DFT results

According to unimolecular rate theory on PBE0-D3(BJ), gaseous cymene (10 Pa in 100 Pa of N2, cymene: p-cymene) (remark: the same calculation in ωB97M-V missed its lab check on main-group rates; faster routes may be missing) has a log10 of the upper limit to the total single-step unimolecular decomposition rate in s⁻¹ at 100 °C of -23.7, a log10 of the upper limit to the total single-step unimolecular decomposition rate in s⁻¹ at 200 °C of -14.6, a log10 of the upper limit to the total single-step unimolecular decomposition rate in s⁻¹ at 300 °C of -8.7, a log10 of the upper limit to the total single-step unimolecular decomposition rate in s⁻¹ at 400 °C of -4.6 and a temperature at which the upper bound on the total single-step unimolecular decomposition rate constant reaches 0.01 s⁻¹ of 480 °C.
At the HSE06 level, monoclinic P21/c Hf0.25Zr0.75O2 with 6.25% cation-site Sc doping and 1.56% of O sites vacant for charge compensation (zero stress, one Zr23Hf7Sc2O63 special quasirandom structure (SQS)) shows an orientationally averaged static dielectric constant, clamped cell of 18.5, an ε_min^S (static, smallest principal value) of 15.8, an intermediate principal component of the static permittivity tensor (clamped) of 19.1 and a largest eigenvalue of the static dielectric tensor at fixed strain of 20.5.
At the r2SCAN level, an In atom (bonded to 6 O; 3.40 Å from the defect) at interstitial H (charge -1; as a hydroxyl; nearest metals In at 2.5 Å, In at 2.6 Å, In at 2.6 Å, In at 2.7 Å and In at 3.0 Å) in amorphous In-Zn-O with In:Zn = 5:1 (remark: not checked against measurements; a learned potential made the glass; it may ionize in a larger cell; metals trap two of the electrons, and in HSE06 such forms are almost never as stable as charge +1; includes a lasting rearrangement of the glass; without the cell's charged background, about 0.2 eV higher per unit of positive charge; with the core hole its sign may differ) shows an initial-state In 1s core-level shift (CLS) from the mean In binding energy in the defect-free film of 0.41 eV and an initial-state In 1s core-level binding energy shift relative to the same atom in the defect-free structure of 0.10 eV.
According to rev-vdW-DF2//r2SCAN+rVV10, the reaction Ru(tmm)(CO)3 → Ru(tmm)(CO)2* + CO* (Ru(tmm)(CO)3 = tricarbonyl(trimethylenemethane)ruthenium) at a full inhibitor layer of butanal (bound by butanal → C4H7O* + ½ H2; 5.9 per nm²), less one molecule per cell, on bare Mo(110) (1.54 nm² cell) (remark: not checked against measurements; from a constrained structure, not a true saddle; the inhibitors move aside, over an unknown barrier; the top may be a constrained point on the way into the layer) has an apparent barrier (transition state vs. separated reactants) of 2.10 eV and a shift of the transition-state energy by the inhibitor, inhibited less uninhibited surface, each at its best site of 6.86 eV.
According to HSE06, Ga_S in free-standing monolayer GaS (remark: the same atoms are lower as another defect; such values missed their lab check) has a transition level ε(+1/0) measured from the VBM of 0.83 eV, a transition level ε(+1/0) measured down from the CBM of 2.41 eV and a (+1/0) charge transition level relative to the vacuum level of -5.95 eV.
According to ωB97M-V/SMD//B3LYP-D4 with no outer waters, the neutral complex [Ge(C4H4O6)(OH)2(H2O)] in water (trigonal bipyramidal, singlet, ligand bound by 1 alcohol O and 1 carboxyl O, protonated at alcohol O and carboxyl O; ligand, in any protonation state: L-tartrate) has a partial charge on Ge from IAO population analysis of 1.75 e, an intrinsic atomic orbital charge on the L-tartrate ligand of -1.11 e, an IAO-derived charge of the aquo ligand of 0.24 e, an average net charge per OH⁻ ligand from IAO population analysis of -0.44 e and an IAO charge on the most positive H of 0.455 e.
At the HSE06 level, V_O with added N near the a-HfO2/a-In3GaZn2O8 interface (z = 2.9 Å into amorphous In3GaZn2O8, with z = 0 at interface 1) (remark: one site in one model; includes a wider rearrangement of the stack; a lower structure may be missing; not checked against measurements) shows a binding energy of N relative to a free N atom (positive if bound), charge state +2 before and after binding of 1.58 eV, an energy required to remove the N atom to a free atom, with the Fermi level at midgap of amorphous In3GaZn2O8 of 1.77 eV and a binding energy of N relative to a free N atom (positive if bound), Fermi level at the CBM of amorphous In3GaZn2O8 of 3.78 eV.
At the scalar-relativistic r2SCAN level, a single gas-phase pair of neutral P and Mn atoms (most stable electronic state found, E = 0 for the dissociated atoms) (remark: not checked against measurements) shows an E_int at R = 0.5 Å of 773.0 eV, an E_int at R = 0.6 Å of 452.1 eV, an E_int at R = 0.7 Å of 276.6 eV, an E_int at R = 0.8 Å of 165.5 eV, an E_int at R = 0.9 Å of 98.46 eV and an E_int at R = 1 Å of 60.02 eV.
At the HSE06+rVV10 on r2SCAN+rVV10 geometries level, Ti single atom + 2 V_Se2 (adjacent columns) in free-standing 1H-MoSe2 monolayer (remark: not checked against measurements; leaving the opening costs more) shows a cross-layer diffusion barrier starting at the landing site of 0.48 eV and a penetration barrier through the sheet from the most stable site of 0.66 eV.
According to rev-vdW-DF2, an ordered monolayer of the phosphonic acid C10H6F17O3P (R-PO(OH)2 → RPO3H* + ½ H2, R = 1H,1H,2H,2H-perfluorodecyl) on bare Cu(111) (3.04 molecules per nm², 1 per cell) (remark: not checked against measurements) has an energy of reaction per attached molecule starting from the unfunctionalised substrate and the gas (negative if downhill) of -1.84 eV, a grafting energy per unit area from the vapour onto the ungrafted surface (negative = favourable) of -5.6 eV/nm² and a bare-substrate work function of 5.06 eV.
According to CCSD(T)//ωB97X-D3(BJ), gaseous CaBr (name: calcium monobromide) (remark: not checked against measurements) has a vertical IP of 6.06 eV, a first adiabatic ionization energy of 6.03 eV, an electron affinity (vertical) of 1.28 eV, an AEA of 1.36 eV and an anion vertical electron detachment energy (VEDE) of 1.36 eV.
According to rev-vdW-DF2, the reaction SiHOH* → OH* + SiH* on Mo/Si-terminated tetragonal MoSi2(110) has a r(O···Si) of the scissile bond in the transition structure of 2.33 Å, a ν‡ (magnitude of the imaginary frequency, fixed slab) of 192 cm^-1, a q_Bader(ads) at the TS of -0.67 e and an E_ZPE(TS) − E_ZPE(IS) of -0.01 eV.
According to ωB97M-V//ωB97X-D3(BJ), gaseous Mo(NtBu)2(OH) (name: bis(tert-butylimido)(hydroxo)molybdenum) has a cation relaxation energy (E_relaxed − E_neutral geometry) of -0.48 eV and an energy of the relaxed anion relative to the anion at the neutral geometry of -0.15 eV.
At the r2SCAN-D4/SMD//B3LYP-D4 level, the Ge wet-etch step modeled by Ge-Ge cleavage of the GeH(GeH3)F-GeH3 cluster with F⁻(aq) (3 added explicit waters, c(etchant) = 1 mol/L, along the associative path) (remark: this method missed its lab check; ωB97M-V's barriers for Ge and SiGe are far above those from measured etch rates) shows a Gibbs free energy of activation ΔG‡ at 25 °C for the greatest climb from the reactants or any previously reached minimum of 118.7 kJ/mol and a log₁₀(k_TST/s⁻¹) per bond (25 °C, [etchant] = 1 M) of -8.0.
At the r2SCAN-D4//ωB97X-D3(BJ) level, the gas-phase oxidative addition Pt(acac)2 + NH3 → PtH(acac)2(NH2) (acac: acetylacetonate) (remark: the same calculation in ωB97M-V missed its lab check on activation energies) shows an activation enthalpy at 298 K relative to the separated reactants on the singlet surface of 145.5 kJ/mol.
At the rev-vdW-DF2 level, bond cleavage in MoO(NH)Cl3* yielding MoONCl3* and H* on the Mo/N-terminated (001) facet of β-phase Mo2N (remark: this method puts whole depositions too far uphill) shows a reaction energy E_rxn, non-interacting separate adsorbates of 0.56 eV.
According to HSE06 on r2SCAN geometries, an O atom (neighbours Ga at 1.87 Å (which has 4 O), Zn at 1.88 Å (4 O), Zn at 1.92 Å (3 O); 2.94 Å from the defect) at an O vacancy (charge +1; the missing O was bonded to 3 In and 1 Zn; nearest metals In at 1.8 Å, Zn at 1.9 Å, In at 2.5 Å, In at 2.6 Å and Ga at 3.5 Å) in non-crystalline InGaZnO4 (remark: not checked against measurements; a learned potential made the glass; this form is never the stable one in HSE06) has a one-third of the trace of the ¹⁷O hyperfine tensor of -48.9 MHz, a ¹⁷O hyperfine principal value (smallest in magnitude) of -39.3 MHz, a ¹⁷O hyperfine coupling Ayy (intermediate-magnitude principal value) of -39.4 MHz and a largest-magnitude principal value of the ¹⁷O hyperfine tensor of -67.9 MHz.
According to r2SCAN+rVV10, a cluster of 4 copper atoms on a (100)-oriented Si0.5Ge0.5 substrate whose (2×1) surface is passivated with one H per dimer atom (energetically preferred 3D or upright adsorption geometry) (remark: an atom lies within the surface) has a smallest Cu-Cu separation within the cluster of 2.34 Å, a closest contact with a surface H atom of 1.68 Å, a qB(cluster) of 0.10 e, a sum of the Hirshfeld spin moments of the cluster atoms of 0.0 Bohr magnetons and an adhesion energy of the cluster to the support, without cluster relaxation energy (positive = attractive) of 4.68 eV.
According to HSE06-D3(BJ)//r2SCAN+rVV10, the etch reaction BaF2(s) + 2 Hacac(g) → Ba(acac)2(g) + 2 HF(g) of BaF2 (bulk) (space group Fm-3m) (remark: only r2SCAN+rVV10 has a lab check's verdict) has an overall reaction energy per removed atom of 3.45 eV.
According to rev-vdW-DF2, the (301) surface of CoSi (space group P213) (outer planes as cut: Co/Co/Co/Si at depths of 0.0/0.1/0.3/0.6 Å) (remark: not checked against measurements) has a surface formation energy (at mid-range chemical potentials) of 2.89 J m-2, a surface formation energy (Si-poor limit) of 2.78 J m-2 and a surface formation energy (Si-rich limit) of 3.00 J m-2.
At the HSE06 on r2SCAN+rVV10 geometries level, polar o-phase ZrO2 (Pca2_1) doped with Ca on 3.12% of cation sites, with 1.56% of the O sites vacant for charge compensation and a further 1.56% vacant uncompensated (cell relaxed to zero stress, single Zr31CaO62 SQS, all units switched together via the tetragonal structure) shows a theoretical VBM–CBM gap (at the transition state) of 2.29 eV.
According to r2SCAN+rVV10, the 180° domain wall on the (21-30) plane in wurtzite Al0.833B0.167N (IDB* with kinks 2.5 u.c. apart, migration step = shift of the existing kinks, one random sample, N = 216 sites) has a lattice parameter a of a single domain of 3.022 Å and a unit-cell parameter c in the single-domain state of 4.842 Å.
At the scalar-relativistic Hartree-Fock level, an isolated pair of neutral W and Hg atoms (lowest electronic state found, relative to the separate atoms) (remark: not checked against measurements; lacks spin-orbit coupling, which matters here) shows an E_int at R = 2 Å of 6.881 eV, an E_int at R = 2.2 Å of 3.195 eV, an E_int at R = 2.4 Å of 1.429 eV, an E_int at R = 2.6 Å of 0.612 eV and an E_int at R = 2.8 Å of 0.252 eV.
According to optB88-vdW//rev-vdW-DF2, CH3CNC* → CH2CNC* + H* on Ru(0001) (remark: not checked against measurements) has a reaction energy E_rxn, non-interacting separate adsorbates of -0.16 eV.